## NiAs-type CrSb (P63/mmc), (11-20) surface, 5.9 Å film
PBE results
workfunction: 4.28 eV

## Fe<sub>4</sub>Co (10-11) surface (#166), 8.3 Å slab
PBE results
remark: doubtful
workfunction: 4.31 eV

## Ni<sub>2</sub>GaSb (100) surface (#31), 3.7 Å slab
PBE results
workfunction: 4.40 eV

## Li<sub>3</sub>ZnSn (11-20) surface (#160), 9.1 Å slab
PBE results
workfunction: 3.59 eV

## CuSn<sub>3</sub>O<sub>4</sub> (#107), two-dimensional crystal, 1L
rev-vdW-DF2 results
remark: doubtful
workfunction: 4.91 eV

## Ti<sub>2</sub>Te<sub>2</sub>P (#166), two-dimensional crystal, layer count 2
PBE+D3(BJ) results
workfunction: 4.91 eV

## AlN, neutral vacancy on the aluminum sublattice in a sheet, simulation box of 32 atoms
PBEsol results
workfunction: 5.06 eV

## δ-WN (P-6m2), (11-20) surface, 5.7 Å film
PBEsol results
workfunction: 4.51 eV
experiment: WN (phase not stated): work function 5 eV